Calculated properties

When the band of the antisymmetric Si-Cl stretch of Cl bonded to Si (one mode per cell) at the reacting site before the step O-H* + O-Si(nPr)Cl2* → (O)2Si(nPr)Cl* + HCl (earlier: Si(nPr)Cl3 binds at O-H and loses Cl as HCl) on a-SiO2 with 4.1 surface OH sites per nm² (cell covering 1.5 square nanometres) is calculated with rev-vdW-DF2 (remark: not checked against measurements; one small patch, and a learned potential made the glass), the infrared intensity (per cell, field normal to the surface) is 4.2 km/mol. We ran LDA on r2SCAN+rVV10 geometries on a free-standing (111) slab of polar orthorhombic (Pca21) ZrO2 with 6 cation layers (polar axis c, with 1 × (OH⁻ added on the positive face and H⁺ added on the negative face), doped with 2 N for O and 1 O vacancy per 46 Å² cell, dopants in the outermost cation layer at the polarization's positive face) (remark: not checked against measurements; includes a lasting rearrangement of the host; sensitive to the arrangement of H) and found that its change on doping in the vacuum-level step (polarization's positive face minus polarization's negative face) is -0.25 eV. We ran HISS on a near-interface As dangling-bond trap with Al, Ga and In back bonds (one of each) for Al2O3 on As-terminated In0.5Ga0.5As(001) (1.0 Å into the In0.5Ga0.5As from interface 2, the lower As-terminated (001) face of In0.5Ga0.5As against Al2O3, total charge -1, reaction: As-H + H in a bond of the channel → bare As + H2) (remark: one path at one site in one model; the bonds that change differ from those named; an end point may not be fully relaxed; the products have a lower arrangement; not checked against measurements) and found that its reverse barrier is 0.70 eV and its reaction energy (final less initial state) is 0.50 eV. When one impact of a neutral 50 eV Ar atom on clean (111)-oriented copper surface (incidence angle 75° from the surface normal, impact parameters 1.68 and 0.98 Å to two top-layer Cu atoms, slab at 0 K, depth measured from the topmost host atom, positive inward) is calculated with r2SCAN molecular dynamics (remark: one trajectory, not a mean), the kinetic energy of the projectile (at 0.8 fs) is 50.03 eV, the kinetic energy of the projectile (at 5 fs) is 50.05 eV, the kinetic energy of the projectile (at 9.2 fs) is 50.02 eV, the kinetic energy of the projectile (at 13.4 fs) is 49.98 eV, the kinetic energy of the projectile (at 17.6 fs) is 49.93 eV and the kinetic energy of the projectile (at 21.8 fs) is 49.87 eV. When an O atom (bonded to 3 In and 1 Ga; 3.65 Å from the defect) at an O vacancy (charge +2; the missing O was bonded to 4 In; nearest metals In at 2.3 Å, In at 2.4 Å, In at 2.6 Å, In at 2.7 Å and Ga at 3.3 Å) in amorphous 3:2:1 indium-gallium-zinc oxide is calculated with DFT-r2SCAN (remark: such values missed their lab check; a learned potential made the glass; the structure isn't a minimum in HSE06), the quadrupole coupling C_Q of ¹⁷O is -2.80 MHz and the field-gradient asymmetry η is 0.83. When HfNI2* + H* → HfNI* + HI* on HfN(100) (Hf/N termination) is calculated with r2SCAN+rVV10//rev-vdW-DF2 (remark: the same calculation in rev-vdW-DF2 missed its lab check; close to its periodic image, so may depend on the cell's size; freeing the products takes more than this barrier; the path's real top is probably higher; only an estimate, as no saddle converged; a reactant or product has no intact minimum), the activation barrier from the separately adsorbed reactants is 3.22 eV. When interstitial hydrogen close to the interface between HfO2 and GaAs(110) (1.7 Å into the amorphous HfO2 from interface 2, the lower (110) face of GaAs against HfO2, bonded to 1 O at charge +1, bonded to 1 Ga + 1 Hf at charge -1, Fermi level at the VBM of GaAs, against H2 molecules) is calculated with DFT-HSE06 (remark: one site in one model; its depth differs with its charge; not checked against measurements), the formation energy (charge -1) is 1.19 eV. When rhodium at the germanium position in alpha-quartz germanium dioxide is calculated with DD-RSH-CAM (remark: not converged with the cell's size; less sure for a partly filled d or f shell; the carriers may be the host's own; a charge may not be stable; the host's gap may be too wide), the transition level above valence band (+4/+1) is 2.66 eV and the transition level below conduction band (+4/+1) is 5.72 eV.